Calculated properties

According to HSE06@PBE, Zr3Si3N8 (Pm) has a calculated VBM–CBM gap of 3.30 eV.
At the r2SCAN meta-GGA level, tetragonal MoB (110) (4.4 Å slab) (remark: doubtful: it includes the strain energy of another functional's geometry) shows a specific surface energy of 2.75 J m-2.
At the DFT (PBE) level, rhombohedral Sb (R-3m) (with +1.5% equibiaxial strain applied parallel to (0001)) shows a density of electronic states g(E) within roughly 0.4 eV on either side of the Fermi level of 0.247 states/eV per atom.
According to PBE+D3(BJ), a sheet of MoSnS4 (Pmmn) (1L) has an average nearest-neighbour interatomic distance of 2.451 Å, a separation of the outermost nuclei along the surface normal of 3.138 Å, an a-axis length of 3.299 Å and a lattice parameter b of 6.236 Å.
At the PBE0@PBE level, Zn4Cd2S3Te3 (Cm) shows a calculated largest spacing between adjacent energy levels near the Fermi level of 2.179 eV and a calculated E_LUMO − E_HOMO of 2.179 eV.
According to r²SCAN+D3(BJ), ordered GaTe0.75S0.25 (P1) has an a-axis length of 3.962 Å, a lattice parameter b of 6.834 Å and a cell parameter along the c axis of 8.641 Å.
At the DFT (PBE) level, ordered Mg0.5Zn0.5O (010) (Cmmm) (11.7 Å slab) shows a calculated VBM–CBM gap of 0.00 eV. In experiments on Mg0.5Zn0.5O (alloy), the band gap is 4.5 eV (film).
At the r2SCAN meta-GGA level, N substituting for O (next to 2 Si and 1 Ti) in TiGeSi2O8 (Immm) (1 in 24) shows a M_tot per cell of 1 Bohr magnetons.
At the r²SCAN+rVV10 level, ordered NiGe0.5Si0.5 (010) (Pmc2_1) (16.9 Å slab) shows a specific surface energy of 2.45 J m-2.
At the SevenNet-l3i5 (machine-learned potential) level, TiHfPb2O6 (P4mm) shows an average volume per atom of 13.9 A^3/atom.
At the DFT (PBE) level, Sc5InN6 (C2/m) shows a calculated VBM–CBM gap of 0.49 eV.
At the DFT (PBE) level, the (001) surface of MnWO4 (P2/c) (10.0 Å film) shows a net magnetic moment μ of 0.83 μ_B/atom.